* normal spinel Mg₂TiO₄ in Fd3̄m: r2SCAN+U+rVV10 E_form -3.19 eV/atom [expt.: formation enthalpy = -2164 kJ/mol (298 K)]
* ScBO3 in P21/c: r2SCAN E_form -3.25 eV/atom
* Ir₃Ge in I4/mcm: r2SCAN E_form -0.10 eV/atom
* Ca₂La(O₂)₂F₃ in Cmcm: r2SCAN E_form -3.09 eV/atom
* BiIn₃Te₄ in I4/mmm: r2SCAN+rVV10 E_form -0.32 eV/atom
* Li₂Te in P6₃/mmc: r2SCAN+D4 E_form -1.08 eV/atom [expt.: Li2Te (Fm-3m): formation enthalpy = -85 kcal/mol (298 K)]
* Cu2HfSe3 in C2/m: HSE06 E_form -0.91 eV/atom
* YAlN₂ in P3₁21: HSE06 E_form -1.52 eV/atom
* YRh₃Ga₂ in Imma: r2SCAN E_form -0.83 eV/atom
* LiBa₂AgB₂S₆ in P2₁/c: HSE06 E_form -1.23 eV/atom
* Li₂SnSiTe₄ in I4̄2m: r2SCAN E_form -0.50 eV/atom
* Pd₅GaI₂ in I4/mmm: r2SCAN E_form -0.36 eV/atom
* Ba4SrFeSb2O12 in Fmm2: r2SCAN+U E_form -2.49 eV/atom
* CrTe in P6₃/mmc: r2SCAN E_form -0.37 eV/atom
* LiAgSe₂ in P2₁/c: r2SCAN+rVV10 E_form -0.48 eV/atom
* BaPd₄Sb₄ in Cmc2₁, no spin: r2SCAN E_form -0.55 eV/atom
* MgGeN2 in I-42d: r2SCAN+rVV10 E_form -0.76 eV/atom
* Nb₂CS₂ in P3m1: HSE06+D3 E_form -1.06 eV/atom
* Ba2InPaS6 in P21/c: r2SCAN E_form -1.88 eV/atom
* PbNiMn₂O₆ in R3̄: r2SCANh E_form -1.75 eV/atom
* scrutinyite (PbO₂): r2SCAN E_form -0.96 eV/atom [expt.: formation enthalpy = -63.2 kcal/mol (α, 298 K)]
* Cs₂CuVTe₃S in Pbcm: r2SCAN E_form -0.88 eV/atom
* Ba₂ZrNbO₆ in Fm3̄m: r2SCAN E_form -3.34 eV/atom
* ThOTe in P4/nmm, no spin: r2SCAN E_form -2.90 eV/atom